According to r²SCAN+rVV10, a shorted capacitor of tetragonal (P4mm) PbTiO3 (001) between SrO-ended SrRuO3(001) electrodes (13 cation planes thick, ending in TiO2, cubic perovskite SrRuO3 strained to fit the film, abrupt single-domain model, polarity named as it started, planes counted from the interface that the polarization points away from) (remark: not checked against measurements; the film lost most of its polarization as it relaxed) has an out-of-plane polar displacement of cations relative to anions in cation layer 1 of 0.08 Å, an out-of-plane polar displacement of cations relative to anions in cation layer 2 of 0.07 Å, an out-of-plane polar displacement of cations relative to anions in cation layer 3 of 0.07 Å, an out-of-plane polar displacement of cations relative to anions in cation layer 4 of 0.07 Å, an out-of-plane polar displacement of cations relative to anions in cation layer 5 of 0.07 Å and an out-of-plane polar displacement of cations relative to anions in cation layer 6 of 0.07 Å. According to r²SCAN, a Zn atom (bonded to 4 O; 2.52 Å from the defect) at interstitial H (charge -1; as a hydroxyl; nearest metals Zn at 2.5 Å, Zn at 2.5 Å, Zn at 2.6 Å, In at 2.6 Å and In at 2.6 Å) in indium zinc oxide (amorphous, 1 In per 1 Zn) (remark: not checked against measurements; a learned potential made the glass; metals trap two of the electrons, and in HSE06 such forms are almost never as stable as charge +1; without the cell's charged background, about 0.2 eV higher per unit of positive charge; with the core hole its sign may differ) has a Zn 1s binding energy shift in the initial-state approximation, relative to the Zn mean in the pristine film of -0.19 eV and an initial-state Zn 1s core-level binding energy shift relative to the same atom in the defect-free structure of -0.02 eV. At the PBEsol level, Ta self-diffusion in bulk bcc Ta (remark: the same calculation in r2SCAN missed its lab check) shows an E_f(V_Ta) of 3.09 eV and a formation energy E_f of the Ta self-interstitial defect of 5.14 eV. At the BEEF-vdW on rescaled rev-vdW-DF2 geometries level, Si occupying a single Mo vacancy 4.1 Å below the Mo₃Si(110) surface with Si termination (remark: the same calculation in rev-vdW-DF2 missed its lab check on pure metals) shows a Si_Mo defect formation energy with chemical potentials from solid Si and solid Mo of 1.04 eV. At the ωB97X-D3(BJ) level, the transition state (TS) for gas-phase formation of Hf(Si(OSiH₃)₃)I3 and HI from HfI₄ and SiH(OSiH₃)₃ (singlet path; second reactant: a molecular model of a hydride; surface modeled: silica) (remark: another of the model's groups binds in the highest saddle, which may lie too low) shows a r_Hf–I (breaking bond) of 3.04 Å, a Mayer bond order of the breaking Hf–I bond of 0.45, a r_H–Si (breaking bond) of 2.31 Å, a Mayer bond order of the breaking H–Si bond of 0.04, a Hf···Si separation in the nascent bond of 2.65 Å and a Hf–Si Mayer bond order (forming bond) of 0.80. According to ωB97M-V//ωB97X-D3(BJ), the gas-phase ligand exchange MoF6 + Si2H6 → MoHF5 + SiH3SiH2F (remark: not checked against measurements) has an activation enthalpy ΔH‡ at 298 K for the singlet pathway from isolated reactants of 88.0 kJ mol⁻¹. At the transition-state theory on RPBE with r²SCAN+rVV10's prefactor level, isolated Mo(ads) at step B (triangular microfacet) of Cu(111) (remark: the same calculation in r2SCAN+rVV10 missed its lab check on barriers; the adatom is metastable, as it's lower once it enters or rearranges the surface; the prefactor is assumed, and may be tenfold off; only a scale, as the barrier is under 3 kT) shows a Γ_ex per path for step descent at 250 °C of 1e+11 s⁻¹ and a Γ_ex per path for step descent at 400 °C of 1.6e+11 s⁻¹. At the rev-vdW-DF2 level, SiBr₂Cl(ads) → SiBrCl(ads) + Br(ads) on TiSi(210) (Si termination, b < c < a setting) (remark: this method missed its lab check) shows an intrinsic activation energy of the surface step, from the adsorbed reactant of 0.08 eV.